Simulation summary

ordered RhAs₀.₅Sb₀.₅ [P2₁/c, #14], (001) surface, 8.7 Å thick layer by DFT-HSE06 => density of states within about 0.2 eV of the Fermi energy 0.447 states/eV per atom
CoPt3 [R-3m], (11-20) surface, 8.2 Å film by HSE12s => density of states within about 0.2 eV of the Fermi energy 0.356 states/eV per atom, spin polarization near the Fermi level -28.97 %, highest spin moment of any atom 2.564 μ_B
Co3Zn2Ge2, (0001) film, about 13 Å thick (on the ordered crystal's own axes), with Ag for the outermost Zn by DFT (LDA) => density of states within about 0.2 eV of the Fermi energy 0.810 states/eV per atom
Hf₂TiIrO₈, film, in (010) orientation,, thickness ≈ 10 Å, indexed as {110} in the underlying tetragonal cell, Se substituted for the outermost O by DFT-r2SCAN (remark: doubtful) => density of states within about 0.2 eV of the Fermi energy 0.218 states/eV per atom
CaMg₃Zn [P2₁/m, #11], (010) surface, 6.4 Å thick layer by DFT-r2SCAN (remark: doubtful) => density of states within about 0.2 eV of the Fermi energy 0.513 states/eV per atom
InGa₂N₂As [Imm2, #44], (100) surface, 6.9 Å thick layer by r2SCAN+SOC => density of states within about 0.2 eV of the Fermi energy 0.044 states/eV per atom
AgZnGa [P3m1, #156] by DFT-PBEsol => density of states within about 0.2 eV of the Fermi energy 0.318 states/eV per atom, mean Fermi speed 10.15 10⁵ m/s
LaCo2Ga5 [Immm] by DFT (LDA) => density of states within about 0.2 eV of the Fermi energy 0.525 states/eV per atom
YScCu [P4/nmm, #129], (100) surface, 11.1 Å thick layer by DFT-HSE06 => density of states within about 0.2 eV of the Fermi energy 0.596 states/eV per atom
Sc₂As [P4/nmm, #129], (101) surface, 13.9 Å thick layer by DFT-PBEsol => density of states within about 0.2 eV of the Fermi energy 1.167 states/eV per atom
Nb5Cr4Al [P4/mmm] by HISS => density of states within about 0.2 eV of the Fermi energy 0.569 states/eV per atom
Ti4AlSb [C2/m], (110) surface, 6.8 Å film by DFT-r2SCAN => density of states within about 0.2 eV of the Fermi energy 1.031 states/eV per atom
MnFe₄Ni [Amm2, #38], (010) surface, 5.7 Å thick layer by DFT-r2SCAN => density of states within about 0.2 eV of the Fermi energy 0.766 states/eV per atom, spin polarization near the Fermi level -53.72 %, highest spin moment of any atom 4.143 μ_B
TaMn [Pm3̄m, #221], (110) surface, 12.8 Å thick layer by DFT-PBEsol => density of states within about 0.2 eV of the Fermi energy 0.850 states/eV per atom
FeAl₆Ge₂ [P6̄2m, #189], (101̄0) surface, 17.5 Å thick layer by r2SCAN+rVV10 => density of states within about 0.2 eV of the Fermi energy 0.241 states/eV per atom
TiAu₂Zn₂ [Cmcm, #63], (001) surface, 4.3 Å thick layer by rev-vdW-DF2 => density of states within about 0.2 eV of the Fermi energy 0.753 states/eV per atom
TiPdGe [P63mc], (11-20) surface, 6.3 Å film by TM => density of states within about 0.2 eV of the Fermi energy 0.940 states/eV per atom
Sc2Zr2Ag [I4/mmm], (110) surface, 6.7 Å film by v2-sregTM => density of states within about 0.2 eV of the Fermi energy 1.270 states/eV per atom
La₂Ir [P3̄m1, #164] by WC => density of states within about 0.2 eV of the Fermi energy 0.760 states/eV per atom, mean Fermi speed 4.012 10⁵ m/s
TiNb₂C [P6₃/mmc, #194], (101̄0) surface, 5.3 Å thick layer by DFT-HSE06 => density of states within about 0.2 eV of the Fermi energy 0.384 states/eV per atom
Ca₄FeO₅ [I4/m, #87], (110) surface, 10.4 Å thick layer by TASK => density of states within about 0.2 eV of the Fermi energy 0.149 states/eV per atom, spin polarization near the Fermi level -94.95 %, highest spin moment of any atom 3.739 μ_B
FeIr₂Rh [I4̄m2, #119], (100) surface, 3.8 Å thick layer by DFT-r2SCAN => density of states within about 0.2 eV of the Fermi energy 1.086 states/eV per atom, spin polarization near the Fermi level -4.64 %, highest spin moment of any atom 3.349 μ_B
IrB [Pnma, #62], (001) surface, 8.1 Å thick layer by DFT (LDA) => density of states within about 0.2 eV of the Fermi energy 0.369 states/eV per atom
MoReSe₄ [Cm, #8] by r2SCAN+D3(BJ) => density of states within about 0.2 eV of the Fermi energy 0.448 states/eV per atom
Sn₂Si₃C₄Ge [Imm2, #44], (010) surface, 5.1 Å thick layer by DFT-HSE06 => density of states within about 0.2 eV of the Fermi energy 0.334 states/eV per atom
Zr₄AlC₂Sb [P6̄m2, #187], (112̄0) surface, 8.3 Å thick layer by SOGGA => density of states within about 0.2 eV of the Fermi energy 0.520 states/eV per atom
Na₂TcI₆ [R3̄, #148] by DFT-r2SCAN => density of states within about 0.2 eV of the Fermi energy 1.214 states/eV per atom
Ni₅Al [Pmmn, #59], (010) surface, 11.1 Å thick layer by DFT (LDA) => density of states within about 0.2 eV of the Fermi energy 1.442 states/eV per atom, spin polarization near the Fermi level -48.66 %, highest spin moment of any atom 0.345 μ_B
Mg₄AuZn₃ [R3̄m, #166], (101̄0) surface, 4.0 Å thick layer by BEEF-vdW (remark: doubtful) => density of states within about 0.2 eV of the Fermi energy 0.419 states/eV per atom
In₂AlN₂P [Imm2, #44], (010) surface, 10.0 Å thick layer by DFT-PBEsol => density of states within about 0.2 eV of the Fermi energy 0.111 states/eV per atom
EuIn₄ [C2/m, #12] by DFT-HSE06 => density of states within about 0.2 eV of the Fermi energy 0.321 states/eV per atom, spin polarization near the Fermi level 5.03 %, highest spin moment of any atom 7.018 μ_B
YScAuAg, (110) film, about 10 Å thick, with Mg for the outermost Ag by DFT-HSE06 => density of states within about 0.2 eV of the Fermi energy 0.746 states/eV per atom